When Pt3Ag7 [C2/m, No. 12] is calculated with r²SCAN, the theoretical VBM–CBM gap is 0.00 eV. We ran rev-vdW-DF2+SOC on NiO [Pca21] (on the lattice of SnO) and found that its density of states N(E) averaged over approximately E_F ± 0.4 eV is 0.995 states/eV per atom.